Simulation summary

Compound & Symmetry & System & Theory & Remark & Result \\
\hline
Ru(C6H6)(tmm) adsorbed on Ru(0001) precovered with 7.5 CO per nm² & - & 1.59 nm² cell, tmm: trimethylenemethane & r2SCAN+rVV10//rev-vdW-DF2 & the same calculation in rev-vdW-DF2 missed its lab check on clean surfaces & adsorption energy (negative if bound) -2.17 eV; change in adsorption energy from the clean surface (positive if weaker) -0.07 eV \\
wurtzite ZnO & P63mc & Cu on Zn's site next to Si on Zn's site, charge +1, C1 symmetry, local vibrational mode: the 4th highest of 6, mostly of atoms other than the defect's Si & r²SCAN & its lab check passed, but had no case like this & isotope shift of the harmonic wavenumber (³⁰Si in place of ²⁸Si at the defect's Si) -1.1 cm-1 \\
α-Ga$_2$O$_3$ (R-3c) containing 2.6×10²¹ cm⁻³ substitutional Si on Ga sites (6.25% site fraction) & - & periodic dopants in charge state q = 0, undoped lattice parameters from r2SCAN, w/o SOC & TASK on r2SCAN geometries & not checked against measurements & number of free electrons per dopant 1 \\
the reaction Si3H8* → SiH3SiH2* + SiH3* on Si-terminated C54-TiSi2(111) precovered with 4.4 CH3CH(CH3)O per nm² & - & 1.36 nm² cell & RPBE//rev-vdW-DF2 & not checked against measurements; the surface itself rearranges; the layer rearranges into a lower form than its reference; an adsorbed state may be short-lived; it may split as it lands; the layer rearranges into a higher form than its reference, and a lower one may exist; the layer has a lower arrangement that the search missed; the search may have missed a lower arrangement of the layer & reaction energy (each species adsorbed separately) 2.76 eV \\